DFT results

wurtzite GaN doped with 16.7% Y on the cation sites, (0001) film, 0% biaxial strain, one Ga40Y8N48 SQS, lowest-barrier unconstrained switching path found, 48 f.u. by HSE06 on r2SCAN+rVV10 geometries → calculated bandgap energy (at the transition state) 2.84 eV